With HSE06 ΔSCF on r²SCAN+rVV10 geometries, we obtain for an N atom (bonded to 2 C and Hf; accepting an H bond from O) of intact adsorbed HfCp(NMe2)3 on a-HfO₂ with OH coverage of 6.7 nm⁻² (θ = 0.84 nm⁻²) (remark: not checked against measurements; one small patch, and a learned potential made the glass; at best metastable, as a reacted form is lower; a bond of the surface opens) a core-level N 1s binding-energy shift relative to N bonded to 2 C and Hf in gaseous HfCp(NMe2)3, a mean over 3 such atoms of -0.23 eV.
With HSE06 ΔSCF on r²SCAN+rVV10 geometries, we obtain for an N atom (in CH5GaN; bonded to 2 H and Ga; accepting 2 H bonds from N) of the adsorbed product of the step N-GaMe2* + NH3 → N-GaMe(NH2)* + CH4 (earlier: GaMe3 binds at N-H and loses Me as CH4) on (101̄0) surface of GaN with one NH₂ group bound to each outermost gallium atom and one hydrogen atom to each outermost nitrogen atom (θ = 1.01 nm⁻²) (remark: not checked against measurements; the product may have lower forms) a N 1s BE shift from N with 3 bonded H neighbors in NH₃ vapor of -3.44 eV.
Calculations on an N atom (in C12H30HfN3; bonded to 2 C and Hf; one of 3 alike) of reacted Hf(NEt2)4 (split into C12H30HfN3 (on O) and C4H10N (on Mo)) on half-monolayer (2×1) phase of O in triply coordinated sites on Mo(110) (θ = 0.55 nm⁻²) with RPBE ΔSCF on r²SCAN+rVV10 geometries (remark: not checked against measurements; other products may be lower) yield a core-level N 1s binding-energy shift (relative to N bonded to 2 C and Hf in gaseous Hf(NEt2)4, after adding the adsorbate-free surface's work function) of -0.09 eV.
With PBEsol ΔSCF on HSE06 geometries, we obtain for an N atom (bonded to 1 O at 1.49 Å and 2 Ga at 1.94 to 1.95 Å; bonded to the added O; 1.0 Å into the GaN from the interface at the Ga face (0001) of GaN) at a Ga dangling bond (backed by three N) with added O (charge +1; 0.3 Å into the GaN from the interface at the Ga face (0001) of GaN) in a stack of SiO₂/GaN stack with interfaces on the polar GaN faces (remark: atoms' shifts narrowly missed their lab check; one small model of the interface) a ΔBE(N 1s) vs. the interior average of defect-free GaN of 2.01 eV, an initial-state part of ΔEB(N 1s) w.r.t. the mean EB of interior sites in GaN with the defect absent of 2.07 eV and a final-state contribution to the N 1s binding-energy shift relative to the mean line inside defect-free GaN of -0.06 eV.
With r²SCAN ΔSCF, we obtain for substitutional carbon on the boron site in h-BN (space group P6₃/mmc) (at the measured lattice, charge -1, atom: N with 2 B at 1.43 Å and 1 C at 1.49 Å, 1.5 Å from the defect) (remark: such values missed their lab check) a N 1s binding energy shift with respect to the pristine bulk of -1.12 eV, an initial-state contribution to the N 1s core-level shift relative to the perfect crystal of -0.79 eV and a final-state contribution to the N 1s core-level shift relative to the perfect crystal of -0.33 eV.
With PBEsol ΔSCF on HSE06 geometries, we obtain for an N atom (bonded to 3 Si at 1.72 to 1.78 Å; 4.2 Å from the defect's centre; 0.3 Å into the amorphous Si3N4 from the interface) at a Si vacancy (charge -1; spin moment 1 μB; 3.8 Å into the Si from the interface) in a stack of Si₃N₄/Si(001) interface (remark: atoms' shifts narrowly missed their lab check; one small model of the interface; the mean of any spin-split line; atoms move off their sites) an EB − ⟨EB⟩ for N 1s (average taken inside the amorphous Si₃N₄ without the defect) of -0.77 eV.
Calculations on an added N atom (bonded to 3 Si at 1.83 to 1.87 Å; 0.8 Å into the Si from the interface) at a Si dangling bond (backed by three Si, a centre of the Pb family) with N in place of the Si (charge 0; 0.8 Å into the Si from the interface) in a stack of Si4O5N2 on Si(001) with HSE06 ΔSCF (remark: atoms' shifts narrowly missed their lab check; one small model of the interface; includes this model's interface dipole) yield an EB − ⟨EB⟩ for N 1s (average taken inside the amorphous Si₄O₅N₂ without the defect) of -0.23 eV.
Calculations on a pair made of substitutional titanium on the zirconium site and substitutional nitrogen on the oxygen site in monoclinic ZrO₂ (charge -1, on the O site with 4 Zr at 2.15 to 2.27 Å, atom: N with 1 Ti at 1.94 Å and 3 Zr at 2.17 to 2.29 Å, part of the defect) with HSE06 ΔSCF on r²SCAN geometries (remark: such values missed their lab check) yield a N 1s XPS chemical shift vs. N on the O site (q = -1) of 0.18 eV.
Calculations on an N atom (in H3N2; bonded to 2 H and N, and to Ag of the surface) of the adsorbed product of the step N2H4 → NHNH2* + H* (N2H4 dissociates at a bond to H) on adsorbate-free Ag(111) (θ = 0.87 nm⁻²) with RPBE ΔSCF on r²SCAN+rVV10 geometries (remark: not checked against measurements; the product may have lower forms) yield a N 1s binding energy shift with respect to N bound to 2 H and another N in gaseous N₂H₄ (adsorbate-free surface's work function added) of -1.80 eV.
With HSE06 ΔSCF on r²SCAN geometries, we obtain for a pair made of hydrogen in an interstitial position and substitutional yttrium on the aluminum site in 2H-AlN (charge +1, atom: N with 1 H at 1.02 Å, 3 Al at 1.95 to 1.98 Å and 1 Y at 2.21 Å, 1.0 Å from the defect) (remark: such values missed their lab check) a N 1s binding energy shift with respect to the pristine bulk of 1.97 eV.
Calculations on an N atom (in C5H16NSi, which has no bond to the surface; bonded to H, 2 C and Si; donating an H bond to S) of reacted SiMe3(NMe2) (turned into C5H16NSi (with H from the slab, with no bond to the surface)) on zinc-blende ZnS(110), with one H2S for each top Zn, a third of them split into SH and H (coverage 0.82 per nm²) with HSE06 ΔSCF on r²SCAN+rVV10 geometries (remark: not checked against measurements; the surface is metastable, as it has a lower form; other products may be lower) yield a ΔEB(N 1s) relative to N bound to one Si and 2 C in gaseous (CH3)3SiN(CH3)2 of 2.68 eV.
Calculations on an N atom (bonded to 4 Si at 1.85 to 2.07 Å; 3.2 Å from the defect's centre; 5.5 Å into the amorphous Si3N4 from the interface at the N face (000-1) of GaN) at an N vacancy (charge +3; 3.7 Å into the amorphous Si3N4 from the interface at the Ga face (0001) of GaN) in a stack of Si3N4 on the polar faces of GaN with HSE06 ΔSCF (remark: atoms' shifts narrowly missed their lab check; one small model of the interface; includes a wider rearrangement of the stack; a bond of the stack has broken; a lower structure may be missing) yield a change in the same atom's N 1s binding energy on introducing the defect of 2.27 eV.
Calculations on an N atom (in C8H25N4Ti; bonded to 2 C and Ti; one of 3 alike) of reacted Ti(NMe2)4 (turned into C8H25N4Ti (with H from the slab, on O)) on β-Si3N4(0001) with 6.0 OH and 6.0 NH per nm² (coverage 0.67 per nm²) with r²SCAN ΔSCF on r²SCAN+rVV10 geometries (remark: not checked against measurements; the surface is metastable, as it has a lower form; other products may be lower) yield a N 1s core-level shift (CLS) referenced to N bonded to 2 C and Ti in a free Ti(NMe2)4 molecule of 0.07 eV, an initial-state part of the N 1s shift (relative to N bonded to 2 C and Ti in gaseous Ti(NMe2)4) of 0.99 eV and a final-state (screening) part of the N 1s shift (relative to N bonded to 2 C and Ti in gaseous Ti(NMe2)4) of -0.92 eV.
With r²SCAN ΔSCF, we obtain for a pair made of substitutional scandium on the hafnium site and substitutional nitrogen on the oxygen site in ordered Hf₀.₅Zr₀.₅O₂ (space group Pc) (polar orthorhombic phase, Hf and Zr in alternate (001) planes, charge 0, on the O site with 2 Hf at 2.04 to 2.13 Å and 1 Zr at 2.17 Å, atom: N with 1 O at 1.52 Å, 1 Hf at 2.13 Å, 1 Sc at 2.21 Å and 2 Zr at 2.25 to 2.84 Å, part of the defect) (remark: such values missed their lab check) a N 1s XPS chemical shift vs. N on the O site (q = -1) of 2.33 eV, an initial-state N 1s binding-energy shift with respect to the N_O defect with charge -1 of 2.11 eV and a core-hole screening contribution to the N 1s binding-energy shift with respect to substitutional N_O with charge -1 of 0.22 eV.
With HSE06 ΔSCF, we obtain for an N atom (bonded to 3 Ga at 1.83 to 1.84 Å; 2.1 Å from the defect's centre; 4.2 Å into the GaN from the interface at the Ga face (0001) of GaN) at a Ga vacancy (charge -3; 3.4 Å into the GaN from the interface at the Ga face (0001) of GaN) in a stack of Al₂O₃ film on the GaN(0001) substrate (remark: atoms' shifts narrowly missed their lab check; one small model of the interface; the glass has partly ordered; includes a wider rearrangement of the stack) a change in the same atom's N 1s binding energy on introducing the defect of -2.53 eV.
Calculations on an N atom (in C2H6N; bonded to 2 C, and to 2 Rh of the surface) of reacted Ta(NMe2)5 (split into C8H24N4Ta (on Rh) and C2H6N (on Rh)) on adsorbate-free Rh(111) (θ = 1.01 nm⁻²) with r²SCAN ΔSCF on r²SCAN+rVV10 geometries (remark: not checked against measurements; other products may be lower) yield a core-level N 1s binding-energy shift (relative to N bonded to 2 C and Ta in gaseous Ta(NMe2)5, a mean over 5 such atoms, after adding the adsorbate-free surface's work function) of 0.69 eV, an initial-state part of the N 1s shift (relative to N bonded to 2 C and Ta in gaseous Ta(NMe2)5, a mean over 5 such atoms, after adding the adsorbate-free surface's work function) of 3.35 eV and a final-state (screening) part of the N 1s shift (relative to N bonded to 2 C and Ta in gaseous Ta(NMe2)5, a mean over 5 such atoms, after adding the adsorbate-free surface's work function) of -2.66 eV.
Calculations on an N atom (in C6H14N; bonded to 2 C, and to Al of the surface) of the adsorbed product of the step SiH3(NiPr2) → SiH3* + NiPr2* on bare Al(111) (coverage 0.91 per nm²) with r²SCAN ΔSCF on r²SCAN+rVV10 geometries (remark: not checked against measurements; the product may have lower forms) yield a ΔBE(N 1s) vs. N bonded to 2 C and Si in SiH₃(NiPr₂)(g) (adsorbate-free surface work function added) of -2.54 eV, an initial-state part of the N 1s shift (relative to N bonded to 2 C and Si in gaseous SiH3(NiPr2), after adding the adsorbate-free surface's work function) of 0.04 eV and a final-state (screening) part of the N 1s shift (relative to N bonded to 2 C and Si in gaseous SiH3(NiPr2), after adding the adsorbate-free surface's work function) of -2.58 eV.
With PBEsol ΔSCF on r²SCAN+rVV10 geometries, we obtain for an N atom (in a molecule with no bond to the surface; bonded to H and 2 C; accepting an H bond from O) of intact adsorbed HNEt2 on (101)-oriented α-cristobalite SiO₂ with a single-silanol surface concentration of 4.9 × 10¹⁴ cm⁻² (θ = 0.61 nm⁻²) (remark: not checked against measurements; at best metastable, as a reacted form is lower) a core-level N 1s binding-energy shift (relative to N bonded to H and 2 C in gaseous HNEt2) of 0.75 eV.
With r²SCAN ΔSCF on r²SCAN+rVV10 geometries, we obtain for an N atom (bonded to 2 C and Si; one of 3 alike) of intact adsorbed SiH(NMe2)3 on pristine C54 TiSi₂(001) (θ = 0.64 nm⁻²) (remark: not checked against measurements; the thin slab distorts; the surface is metastable, as it has a lower form; the hole is probably overscreened in this small cell) a work-function-corrected N 1s BE shift (adsorbate-free surface Φ added) relative to N coordinated to 2 C and one Si in tris(dimethylamino)silane (TDMAS) vapor of -0.56 eV and a final-state (screening) part of the N 1s shift (relative to N bonded to 2 C and Si in gaseous SiH(NMe2)3, after adding the adsorbate-free surface's work function) of -1.60 eV.
With PBEsol ΔSCF on r²SCAN+rVV10 geometries, we obtain for an N atom (in C8H20N2Si; bonded to 2 C and Si) of reacted SiH2(NEt2)2 (split into C8H20N2Si (on Ir) and 2 × H (on Ir)) on bare Ir(111) (coverage 0.63 per nm²) (remark: not checked against measurements; other products may be lower) a core-level N 1s binding-energy shift (relative to N bonded to 2 C and Si in gaseous SiH2(NEt2)2, after adding the adsorbate-free surface's work function) of 0.09 eV.
Calculations on an N atom (bonded to 2 C and Hf, and to Ta of the surface; N-C 1.47 to 1.49 Å, N-Hf 2.28 Å, N-surface Ta 2.32 Å; one of 2 alike) of intact adsorbed Hf(NEtMe)4 on clean, distorted cubic TaN(100) surface (θ = 0.65 nm⁻²) with RPBE ΔSCF on r²SCAN+rVV10 geometries (remark: not checked against measurements; the thin slab distorts; the surface is metastable, as it has a lower form; the slab is probably too thin, so it may be 0.4 eV off; the hole is probably overscreened in this small cell) yield a core-level N 1s binding-energy shift (relative to N bonded to 2 C and Hf in gaseous Hf(NEtMe)4, after adding the adsorbate-free surface's work function) of -0.36 eV.